## P2ScTa [I41/amd, No. 141]
DFT (PBEsol) results
remark: without LO-TO splitting
highest phonon wavenumber at q = 0 (without LO–TO splitting): 397 cm^-1

## Hf2OZr2 [P-3m1, No. 164]
rMS-RPBEl results
calculated energy gap: 0.00 eV

## Al3CoRh2Ti3 [P-62m, No. 189]
DFT (PBEsol) results
lowest ω_opt(Γ) (< 0 if imaginary): 113.5 cm^-1

## C4HfScTi2 [P2/m, No. 10]
r2SCAN meta-GGA results
λe-ph: 0.278
mean free path of electrons at 300 K: 15.31 nm

## AgAsNa2S4 [I-4, No. 82]
MACE-MPA-0 (machine-learned potential) results
heat of formation: -0.54 eV atom⁻¹

## BiP4S4Sb3 [P1, No. 1]
r2SCAN+D4 results
calculated lowest direct bandgap: 1.356 eV

## AgAuPd2 [P2/m, No. 10]
DFT (PBEsol) results
average DOS within approximately ±0.2 eV of the Fermi level: 0.587 states/eV per atom
mean Fermi velocity ⟨vF⟩: 4.803 10⁵ m/s
G_VRH: 54.25 GPa
Hill Young's modulus EH: 147.5 GPa
Poisson's ratio from the Hill-averaged bulk and shear moduli: 0.360
longitudinal sound velocity vl (polycrystalline): 4.238 km s⁻¹

## SbSrTi [I4/mmm, No. 139]
DFT (PBEsol) results
average DOS within approximately ±0.2 eV of the Fermi level: 1.064 states/eV per atom

## B19 AuTi martensite, -2% biaxial strain in the (100) plane
r2SCAN meta-GGA results
lowest ω_opt(Γ) (< 0 if imaginary): 71.88 cm^-1

## Si7Zr [Fm-3m, No. 225]
DFT (PBEsol) results
remark: doubtful
average DOS within approximately ±0.2 eV of the Fermi level: 0.388 states/eV per atom

## AlNi5 [Cmmm, No. 65]
HSE06 hybrid DFT results
remark: doubtful; without LO-TO splitting
highest phonon wavenumber at q = 0 (without LO–TO splitting): 315 cm^-1

## PtRu [R-3m, No. 166]
PET-OMat-S (machine-learned potential) results
atomic volume: 14.7 Å³/atom